Computed values

tetragonal NbSBr (I-4m2, #119) was studied in DFT-r2SCAN, where its largest atomic moment equals 0.28 μB, its magnetisation equals 0.00 T and its lead of parallel spins over the best other order equals -2.8 meV per magnetic atom.
The (110) surface of PbReO4Cl (Pmn21) was studied in HSE06, with the vacuum from r²SCAN+rVV10, where its ionisation energy by HSE06 equals 9.24 eV and its electron affinity by HSE06 at the most stable face equals 4.55 eV.
CuGaO2, doped with 10^20.5 cm⁻³ Mg, grown at 1100 °C with anion share 0.65 and copper share 1 was studied in HSE06 defect energies in mass-action equilibrium, where its log10 of the holes per cm³ equals 18.69.
Within r²SCAN+rVV10, monoclinic BiMgAsTe₄ (C2/m, #12) is found to have a computed band gap of 0.7 eV.
Within DFT-r2SCAN, orthorhombic ZnSeO₃ (Pnma, #62) is found to have a magnetic moment of 0.0 μB per atom.
hexagonal Nb₃Mo₂Si₃ (P6₃/mcm, #193) was studied in DFT-r2SCAN, where its formation energy equals -0.5 eV per atom.
Within DFT-r2SCAN, Ba2Sc3Rh9 (Immm) is found to have a volume of 19 Å³ per atom.
Within DFT-r2SCAN, interstitial H in ZrPt5GaAl (I4mm) is found to have a binding energy of one added H atom of -1.07 eV, a volume that one added H atom takes up of 3.8 Å³ and a change of the cell's net moment with one H atom added of 0.00 μB.
Within derived from HSE06, and from the study of doping limits (r²SCAN+rVV10, against HSE06's band edges), tetragonal Rb₂PdI₄ (P4/mmm, #123) is found to have a span between the two doping limits of 1.03 eV.
Within r²SCAN+rVV10, Tl2CuScCl6 (R3) is found to have a magnetic moment of 0.0 μB per atom.
Within r²SCAN+rVV10, the (0001) trigonal Cd₂Br₃ surface (P-3m1, #164) is found to have a surface energy of 0.1 J/m².
Within r²SCAN+rVV10, the (100) surface of NbOCl3 (C2/c) is found to have an ionization energy of 7.8 eV.